- (0001) surface of ruthenium, initially bare, with 4.0 oxygen atoms added per square nanometer, recoil ejection of O from the surface, kick along the outward normal to the O atom, which has 3 O-Ru bonds to the surface and is outermost, 0.76 nm² cell at 0 K, one trajectory after a recoil of 6.472 eV: r2SCAN molecular dynamics kinetic energy of the O along the normal (at 6.33 fs) 4.99 eV, kinetic energy of the O along the normal (at 14.24 fs) 2.54 eV, kinetic energy of the O along the normal (at 25.95 fs) 1.07 eV, kinetic energy of the O along the normal (at 40.03 fs) 0.55 eV, kinetic energy of the O along the normal (at 64.03 fs) 0.26 eV
- gaseous ScCl3(OH2), name: aquatrichloroscandium: ωB97X-D3(BJ) shortest Sc-Cl distance (center to ligand) 2.282 Å, longest Sc-Cl distance (center to ligand) 2.298 Å, Sc-O distance 2.184 Å, smallest Cl-Sc-Cl angle 117 degrees, largest Cl-Sc-Cl angle 119 degrees, smallest Cl-Sc-O angle 94 degrees
- ZrO2 (amorphous), one H2 molecule, at one cell's bottleneck, in a ring of 4 Zr and 4 O atoms, centred 1.55 Å from the nearest atom of the undisturbed glass, closest contact H to O 1.33 Å: r2SCAN on r2SCAN+rVV10 geometries (remark: not checked against measurements; a learned potential made the glass; for the intact gas, which may also react with the glass) barrier to permeation (highest point of the easiest path through the glass, relative to the free gas) 1.77 eV, barrier to diffusion (highest point of the easiest path through the glass, relative to the lowest site) 1.60 eV
- amorphous InGaZnO4 with a low mass density of 4.75 g cm⁻³, Zn atom (bonded to 4 O at 1.92 to 2.05 Å), defect-free, quenched sample 6: r2SCAN with semicore states (remark: such values missed their lab check; a learned potential made the glass) quadrupole coupling C_Q of ⁶⁷Zn 21.3 MHz
- β-silicon nitride, hydrogen interstitial defect neighboring an oxygen interstitial defect (H(i)–O(i)), net spin 1 μB at charge 0 and 0 μB at charge -1, in a metastable form at charge -1: DD-r2SCAN (remark: one charge is never the lowest (negative U)) mass-weighted displacement ΔQ between the charge states (0/-1) 3.24 amu^½ Å, largest displacement of an atom between the charge states (0/-1) 0.44 Å
- hydroxylated monoclinic HfO2(001), with 7.6 bridging OH per nm², etch step *Hf + *OH + HCl(g) → *Hf-Cl + H2O(g) (HCl turning OH into H2O), 1.06 nm² cell: r2SCAN+rVV10 zero-point correction to the adsorption energy before reaction 0.05 eV, zero-point correction to the reaction energy (from the separated reactants to the separated products) 0.05 eV
- surface decomposition of SiF2I2* to SiFI2* + F* on the Si termination of NbSi2(10-12): r2SCAN+rVV10//rev-vdW-DF2 (remark: the same calculation in rev-vdW-DF2 missed its lab check; a lower path, on which other bonds change too, may exist; DFT didn't follow the whole path) activation barrier from the adsorbed reactant 0.70 eV, energy of the transition state relative to the gas-phase reactant 0.16 eV
- As on the Si site at the (112)[1-10] symmetric tilt grain boundary in C11b MoSi2, one solute atom per 0.82 nm²: RPBE (remark: not checked against measurements; the solute relaxes over 1 Å off that site) segregation energy from a substitutional site in bulk MoSi2 (negative if bound) (most stable site) -0.64 eV
- nickel monoaluminide [No. 221], freestanding (110) thin film (t = 3.04 nm), 15 atomic layers, with 8.6 F atoms/nm² adsorbed in an ordered layer on the top face, 300 K, current along [001]: PBEsol on rescaled r2SCAN geometries (remark: not checked against measurements) ballistic conductance per width 33.6 G₀/nm, ballistic conductance per cross-sectional area 0.857 ×10¹⁵ S/m², ratio to the bulk's ballistic conductance per area 0.862, ratio to the bulk's conductivity (at the same constant relaxation time) 0.697, ratio to the clean film's ballistic conductance (along the same crystal direction) 0.896
- Si(001) 2x1 (rest of the surface covered with Cl), reaction BCl3(g) → BCl2* + Cl* (dissociative adsorption) at the two atoms of one dimer (bare Si and bare Si), 2.36 nm² cell: transition-state theory on HSE06-D3(BJ)//r2SCAN+rVV10 with a ωB97M-V cluster correction (remark: r2SCAN+rVV10 missed its lab check on barriers; a barrierless path may exist) log10 of the rate constant of crossing the barrier in s⁻¹ (from the adsorbed state, 800 °C) 11.2, log10 of the rate constant of crossing the barrier in s⁻¹ (from the adsorbed state, 1000 °C) 11.3
- pristine amorphous Al2O3 surface, reaction Al* + BF3(g) → [1 B in Al's place]* + AlF3(g) at a top Al atom (originally bonded to 3 O), 1.11 nm² cell: r2SCAN+rVV10 (remark: not checked against measurements; one patch of a glass that a learned potential made) reaction energy of the conversion -0.17 eV
- dissociation of adsorbed H2 into 2 adsorbed H atoms on Ir(111) at a B precoverage of 23.3 nm⁻², 1.03 nm² cell: harmonic transition-state theory on optB88-vdW//rev-vdW-DF2 (remark: the same calculation in rev-vdW-DF2 missed its lab check on clean surfaces' barriers; the search may have missed a lower arrangement of the layer) log10 of the forward rate constant in s⁻¹ (200 °C) 6.5, log10 of the forward rate constant in s⁻¹ (300 °C) 7.1, log10 of the forward rate constant in s⁻¹ (400 °C) 7.6, log10 of the backward rate constant in s⁻¹ (300 °C, per site at unit coverages) -1.7, log10 of the reaction probability per collision from the gas (300 °C) -4.1
- the reaction TiBr4* + Si* → TiBr3* + SiBr* on Si-terminated C54-TiSi2(111): harmonic transition-state theory on RPBE//rev-vdW-DF2 (remark: the surface itself rearranges; the barrier may be too low, as DFT didn't follow the whole path) log10 of the forward rate constant in s⁻¹ (200 °C, per site at unit coverages) 10.1, log10 of the forward rate constant in s⁻¹ (300 °C, per site at unit coverages) 10.5, log10 of the forward rate constant in s⁻¹ (400 °C, per site at unit coverages) 10.8
- gas-phase dissociative ionization e⁻ + InMeCl → InCl + CH3⁺ + 2 e⁻: r2SCAN-D4//ωB97X-D3(BJ) (remark: not checked against measurements) thermochemical threshold energy at 0 K 10.72 eV
- wurtzite ZnO [P63mc], Al on Zn's site next to Li on Zn's site, charge 0, atom: O with 1 Al at 1.76 Å, 2 Zn at 1.99 Å and 1 Li at 2.10 Å, 1.8 Å from the defect: r2SCAN meta-GGA Bader charge of O (ground state) -1.47 e, change in the Bader charge of O (from the perfect crystal) -0.20 e
- amorphous indium gallium zinc oxide with an atomic ratio of In:Ga:Zn = 1:3:2, In atom (bonded to 5 O at 2.04 to 2.27 Å), defect-free, quenched sample 4: r2SCAN with semicore states (remark: such values missed their lab check, which had only other elements; a learned potential made the glass) quadrupole coupling C_Q of ¹¹⁵In -162 MHz
- densified amorphous SiO2, one H2O molecule, at one cell's bottleneck, in a ring of 10 Si and 10 O atoms, centred 1.91 Å from the nearest atom of the undisturbed glass, closest contact H to O 1.69 Å, at the transition state: r2SCAN+rVV10 (remark: the glass is a bond-switching model) harmonic wavenumber of the guest with the glass held still (highest mode) 3780 cm-1, harmonic wavenumber of the guest with the glass held still (2nd highest mode) 3650 cm-1, harmonic wavenumber of the guest with the glass held still (3rd highest mode) 1670 cm-1, harmonic wavenumber of the guest with the glass held still (4th highest mode) 660 cm-1, harmonic wavenumber of the guest with the glass held still (5th highest mode) 460 cm-1, harmonic wavenumber of the guest with the glass held still (6th highest mode) 380 cm-1
- EtSH adsorbed on bare rutile TiO2(110), coverage 0.87 per nm², intact: r2SCAN+rVV10 (remark: not checked against measurements; depends on the slab's thickness) adsorption energy (negative if bound) -1.21 eV
- gaseous GaFBr, name: bromofluorogallium: ωB97M-V//ωB97X-D3(BJ) change in the cation's energy on relaxing from the neutral's geometry -1.15 eV, change in the anion's energy on relaxing from the neutral's geometry -0.59 eV
- bare Mo(110) slab, reaction MoO2Cl2 → MoO2Cl* + Cl* at a full inhibitor layer of methoxytrimethylsilane (bound by SiMe3(OMe) → SiC4H11O* + ½ H2; 2.6 per nm²), 1.54 nm² cell, gas at 10 Pa: transition-state theory on optB88-vdW//r2SCAN+rVV10 (remark: not checked against measurements; an unconfirmed saddle; the product can fall back, so it assumes a further step that takes 1 s; with estimated vibrations) log10 of the net rate per site in s⁻¹, ignoring competing reactions (250 °C) 3.6, log10 of the net rate per site in s⁻¹, ignoring competing reactions (400 °C) 2.9, log10 of the net rate per site in s⁻¹, ignoring competing reactions (550 °C) 2.3
- single gas-phase pair of neutral Cu and Hg atoms, lowest electronic state found, classical scattering by the repulsive part of the potential, Hg striking Cu at rest, by laboratory energy: scalar-relativistic r2SCAN (remark: not checked against measurements) nuclear stopping cross section (at 416 eV) 711 eV Å², nuclear stopping cross section (at 1247 eV) 1360 eV Å², nuclear stopping cross section (at 4157 eV) 2550 eV Å², nuclear stopping cross section (at 12470 eV) 4290 eV Å²
- Li adatom on a free-standing 1H-MoS2 monolayer containing a single top-layer S vacancy, where it lands from above, in a periodic sheet of 80 atoms: HSE06+rVV10 on r2SCAN+rVV10 geometries highest filled level relative to the vacuum (on the atom's side) -5.49 eV, lowest empty level relative to the vacuum (on the atom's side) -4.31 eV
- gas-phase dissociative electron attachment e⁻ + AlH3(NMe3) → AlH3⁻ + NMe3: r2SCAN-D4//ωB97X-D3(BJ) (remark: not checked against measurements) thermochemical threshold energy at 0 K 0.84 eV
- 4H-silicon carbide [No. 186], nitrogen interstitial defect neighboring a nitrogen interstitial defect (N(i)–N(i)), 4H polytype, charge -2, Cs symmetry, local vibrational mode: the 3rd highest of 6 found about its light atoms, shared by the defect's N and N: HSE06 at r2SCAN's lattice (remark: further local modes may be missing) harmonic wavenumber 1061 cm-1